Simulation summary

(101) surface of α-cristobalite SiO2 with 4.9 Si–H bonds per nm², reaction Si-H* + SiMe3(NMe2) → Si-NMe2* + SiHMe3 (SiMe3(NMe2) = (dimethylamino)trimethylsilane), lateral cell area 1.63 nm², under 10 Pa of gas | transition-state theory on ωB97M-V//r²SCAN+rVV10 (remark: r2SCAN+rVV10 missed its lab check on sticking probabilities) | log10 of the net rate per site in s⁻¹ at 150 °C, for this reaction in the absence of competing ones -16.0 | log10 of the net rate per site in s⁻¹ at 250 °C, for this reaction in the absence of competing ones -13.5 | log10 of the net rate per site in s⁻¹ at 350 °C, for this reaction in the absence of competing ones -11.8 | log10 of the net rate per site in s⁻¹ at 450 °C, for this reaction in the absence of competing ones -10.5
TiO2 (rutile), (111) film, in-plane lattice parameters shifted 50% of the way to those of WO2, space group C2/c, axes a ≤ b as in the ideal rutile cell | r²SCAN+rVV10 (remark: this method missed its lab check; r2SCAN+rVV10 missed a lab check of how strain shifts anatase's soft mode; undoped rutile TiO2 comes out much too soft) | soft-mode frequency along the a axis 105 cm⁻¹ | b-axis soft-mode frequency 105 cm⁻¹ | soft-mode frequency (E ∥ c) 87 cm⁻¹ | relative contribution of the soft mode to the lattice dielectric constant along a 0.27 | soft-mode share of the b-axis lattice permittivity 0.27 | relative weight of the soft mode in the phonon part of the permittivity (E ∥ c) 0.40
gas-phase reaction CH3C(CH2)NC(CH3)NCCH2 → CH3C(CH2)NCCH2 + CH2CNH | ωB97M(2)//PBE0-D3(BJ) (remark: not checked against measurements) | reaction enthalpy at 298 K 125.7 kJ/mol
reaction AlCl(NH2)2(g) + e⁻ → Al(NH2)2(g) + Cl⁻(g) | PBE0-D3(BJ)//ωB97X-D3(BJ) (remark: not checked against measurements) | thermochemical threshold Eth(0 K) 1.59 eV
beta-Si3N4 [P63/m], P on N's site, charge 0, on the N site with 3 Si at 1.73 to 1.74 Å, atom: P with 3 Si at 2.09 to 2.10 Å, part of the defect | r2SCAN | P Bader charge q (ground state) -1.89 e
amorphous mixed oxide of indium, gallium and zinc in the atomic proportions 2:3:1, O atom (bonded to 2 In, 1 Ga and 1 Zn; 3.98 Å from the defect) at interstitial H (charge -1; as a hydroxyl; nearest metals Ga at 2.3 Å, Ga at 2.4 Å, Ga at 2.5 Å, In at 2.5 Å and In at 2.8 Å) | LAK on r²SCAN geometries (remark: such values missed their lab check; a learned potential made the glass; it may ionize in a larger cell; metals trap two of the electrons, and in HSE06 such forms are almost never as stable as charge +1) | ¹⁷O QCC (C_Q) -3.22 MHz
gas-phase dissociation SnH3(NHMe)⁻ → SnH2(NHMe) + H⁻ | ωB97M-V//ωB97X-D3(BJ) (remark: not checked against measurements; the ion is at best metastable) | dissociation energy at 0 K 1.97 eV
amorphous In-Zn oxide (In:Zn = 1:3), In atom (bonded to 6 O at 2.11 to 2.38 Å), defect-free, quenched sample 2 | HSE06 on r²SCAN geometries (remark: such values missed their lab check, which had only other elements; a learned potential made the glass) | ¹¹⁵In NMR quadrupolar coupling parameter C_Q 239 MHz
second transition state in the aqueous cleavage of the B-O bond of B(OH)2-OSi(OH)3 (a cluster model of borosilicate glass) by water (helped by H2SO4), 3 further explicit waters, etchant at 1 mol/L, its parts already together, associative path; at this point: 2 H transfers | ωB97M-V/SMD//B3LYP-D4 | Wiberg bond order (WBO) of the boron–oxygen bond to the leaving group 0.60 | net atomic charge of the boron centre from intrinsic atomic orbitals 0.90 e | leaving O atom charge (IAO) -0.81 e
gas-phase ion-pair formation e⁻ + thd → (CH3)3CCCHC(O)C(CH3)3⁺ + O⁻ + e⁻, parent molecule: the neutral radical of the 2,2,6,6-tetramethyl-3,5-heptanedionato ligand | B2GP-PLYP-D3(BJ)//ωB97X-D3(BJ) (remark: not checked against measurements) | thermochemical threshold Eth(0 K) 10.71 eV
dissociative attachment process e + SbO2Cl → Cl + SbO2⁻ in the gas phase | r²SCAN-D4//ωB97X-D3(BJ) (remark: not checked against measurements) | thermochemical threshold Eth(0 K) -0.82 eV
isolated neutral Al–Ga atom pair, state: lowest found, energy reference: free atoms | scalar-relativistic Hartree-Fock (remark: not checked against measurements) | interaction potential at an internuclear distance of 0.2 Å 7705.4 eV | interaction potential at an internuclear distance of 0.25 Å 4859.1 eV | interaction potential at an internuclear distance of 0.3 Å 3179.8 eV | interaction potential at an internuclear distance of 0.35 Å 2156.0 eV | interaction potential at an internuclear distance of 0.4 Å 1501.0 eV | interaction potential at an internuclear distance of 0.45 Å 1077.4 eV
gas-phase silylation MoO2(acac)2 + SiH4 → MoO2(SiH3)(acac) + Hacac, Hacac: acetylacetone (enol), acac: acetylacetonate | ωB97X-D3(BJ) (ωB97X-V for some structures) | Δ‡S at 298 K and 1 bar (singlet PES, referenced to separated reactants) -139.2 J/(mol K) | zero-point energy correction to the activation enthalpy from separated reactants (singlet pathway) -2.1 kJ/mol
isolated neutral Co–Au atom pair, state: lowest found, energy reference: free atoms | scalar-relativistic PBE0 (remark: not checked against measurements) | interaction potential at an internuclear distance of 1.4 Å 26.09 eV | interaction potential at an internuclear distance of 1.5 Å 16.11 eV | interaction potential at an internuclear distance of 1.6 Å 9.648 eV | interaction potential at an internuclear distance of 1.8 Å 2.458 eV | interaction potential at an internuclear distance of 2 Å -0.613 eV | interaction potential at an internuclear distance of 2.2 Å -1.716 eV
IGZO (InGaZnO4) [P2/m], Si–vacancy complex (Si_Ga–Va_O), Ga and Zn ordered in rows, charge +1, C1 but nearly Cs symmetry, local vibrational mode: the 2nd highest of 4, mainly a stretch of O-Si | r2SCAN (remark: its lab check passed, but had no case like this) | Δω_harm (²⁸Si→³⁰Si at defect Si) -9.4 cm⁻¹ | Δω_harm (¹⁶O → ¹⁸O at an O site 1.64 Å from the defect Si) -26.3 cm⁻¹
zinc-blende gallium phosphide, substitutional Sn impurity at the P site (Sn_P), [defect] = 1×10²⁰ cm⁻³, q = -1, ignoring scattering from mobile carriers | PBEsol (partly with r²SCAN force constants) + T-matrix and Boltzmann transport (remark: the same calculation in r2SCAN missed its lab check on dopants that give free carriers; the defect's scattering is probably a little low) | phonon thermal conductivity at 200 K 51.6 W m⁻¹ K⁻¹ | phonon thermal conductivity at 400 K 28.1 W m⁻¹ K⁻¹ | phonon thermal conductivity at 600 K 19.8 W m⁻¹ K⁻¹
reaction Ru(acac)2(CO)2(g) + 3 O2(g) → Ru(s) + 12 CO(g) + 7 H2(g), acac: acetylacetonate | ωB97M-V with measured sublimation enthalpies (remark: this method missed its lab check) | ΔH(298 K) of reaction -2.06 eV
free-standing TiO2 in the rutile structure (P42/mnm, (101) slab, thickness = 4 cation layers), before adsorption | r²SCAN+rVV10 (remark: not checked against measurements) | mean bond length in cation plane 1 from each surface, averaged over both sides 1.874 Å | mean bond length in cation plane 2 from each surface, averaged over both sides 1.940 Å
Ag4Lu [I4/m], geometry optimized at the r²SCAN level | LAK | a-axis ρ₀λ figure of merit in the constant-mean-free-path approximation 16.4 ×10⁻¹⁶ Ω m² | resistivity–mean free path product for transport along c, constant-λ approximation 14.5 ×10⁻¹⁶ Ω m² | ρλ (constant λ, from direction-averaged σ) 15.7 ×10⁻¹⁶ Ω m²
the reaction SiN(CH3)2* + H* → HN(CH3)2* + Si* on Si-terminated tetragonal MoSi2(112) | RPBE//rev-vdW-DF2 (remark: the saddle is only one stage's, and another may be higher; DFT didn't follow the whole path) | ΔE‡ from the separately adsorbed reactants 1.00 eV
reaction OH* → H* + O* on N-terminated ε-TaN(10-11) | RPBE//rev-vdW-DF2 (remark: not checked against measurements) | reaction energy relative to isolated adsorbed species, without coadsorbate interactions -1.08 eV
gas-phase reaction CuCp(PH3) → CuCp + PH3 | a collision-limit estimate on CCSD(T)//PBE0-D3(BJ) (remark: not checked against measurements) | log10 of an upper bound on the high-pressure rate constant in s⁻¹ at 200 °C -2.4 | log10 of an upper bound on the high-pressure rate constant in s⁻¹ at 300 °C 1.1 | log10 of an upper bound on the high-pressure rate constant in s⁻¹ at 400 °C 3.6
gas-phase dissociation TaCl(OMe) → TaCl + OCH3 | r²SCAN-D4//ωB97X-D3(BJ) (remark: not checked against measurements; a ground state's spin is unsure) | BDE at 0 K 5.56 eV
reaction YH2(OH)(g) → YH2(g) + OH(g) | ωB97M-V//ωB97X-D3(BJ) (remark: not checked against measurements) | BDE at 0 K 5.67 eV
rutile tin dioxide [P4_2/mnm], substitutional N impurity at the O site (N_O), charge state -1 | r2SCAN (remark: such values missed their lab check, which had only other elements) | initial-state ΔEB(Sn 3d) w.r.t. perfect crystal (avg. of 2 atoms at r = 2.0 Å from defect center, lower-valued of 2 site types at this r) -0.78 eV | initial-state Sn 3d core-level binding energy shift relative to the pristine crystal for an atom 2.0 Å from the defect center (higher value of 2 inequivalent site types at that distance) -0.72 eV
bare Si(100), with buckled dimers (p(2×2)), S atom (in OS; bonded to O, and to Si of the surface) of reacted SOCl2 (split into OS (on Si) and 2 × Cl (on Si)), coverage 0.85 per nm² | PBEsol ΔSCF on r²SCAN+rVV10 geometries (remark: its lab check passed, but had no case like this; other products may be lower; less sure, as electrons probably drifted into a level that the hole pulls down) | S 2p3/2 core-level binding energy (CLBE, from the surface's pre-adsorption vacuum level, aligned to one measured peak) 167.67 eV
gaseous WClBr⁻, sextet, anion of: bromochlorotungsten | ωB97X-D3(BJ) (remark: a ground state's spin is unsure; the ion may have a lower form) | E_ZPE 0.037 eV
gaseous CoCp(CO)⁺, quartet, cation of: carbonyl(cyclopentadienyl)cobalt | ωB97X-D3(BJ) (remark: a ground state's spin is unsure) | shortest Co–C bond length (central atom to ligand) 2.010 Å | largest Co–C separation between centre and ligand 2.240 Å | ∠C–Co–Cp 139 °
oxygen diffusing along a symmetric Σ3 (112)[1-10] tilt grain boundary in BCC molybdenum | r2SCAN (remark: this method missed its lab check) | interstitial O migration energy along [1-10] 1.03 eV | interstitial O migration energy along [11-1] 1.34 eV
amorphous mixed oxide of indium, gallium and zinc in the atomic proportions 3:1:1, In atom (with a share of the trapped electrons; neighbours O at 2.16, 2.18, 2.18 and 2.59 Å; nearest metal Zn at 3.03 Å; 2.01 Å from the defect) at an O vacancy (charge 0; the missing O was bonded to 2 In and 1 Zn; nearest metals In at 2.0 Å, Zn at 2.1 Å, In at 2.6 Å, In at 2.7 Å and Ga at 3.4 Å) | r²SCAN ΔSCF (remark: not checked against measurements; a learned potential made the glass; it may ionize in a larger cell) | XPS chemical shift ΔEb of the In 3d level relative to its mean in the defect-free film -0.70 eV
Al4NiY [Cmcm], relaxed using the r2SCAN functional, a the shortest axis and b the longest | r²SCAN with spin–orbit coupling | average carrier speed at the Fermi level 6.45 ×10⁵ m/s
gas-phase reaction HfCl3(OMe) → HfCl3 + OMe | a collision-limit estimate on r²SCAN-D4//PBE0-D3(BJ) (remark: not checked against measurements) | log10 of an upper bound on the high-pressure rate constant in s⁻¹ at 200 °C -35.6 | log10 of an upper bound on the high-pressure rate constant in s⁻¹ at 300 °C -26.2 | log10 of an upper bound on the high-pressure rate constant in s⁻¹ at 400 °C -19.5